| compound | case | method | remark | quadrupole coupling C_Q of ¹⁷O [MHz] |
|---|---|---|---|---|
| amorphous InGaZnO4 | O atom (bonded to 3 In; 3.02 Å from the defect) at an O vacancy holding two H (charge 0; as two H on metals; the missing O was bonded to 1 In, 1 Ga and 1 Zn; nearest metals Ga at 1.9 Å, Zn at 2.3 Å, In at 2.5 Å, Ga at 2.8 Å and Ga at 3.1 Å) | LAK on r²SCAN geometries | such values missed their lab check; a learned potential made the glass; includes a lasting rearrangement of the glass | 4.31 |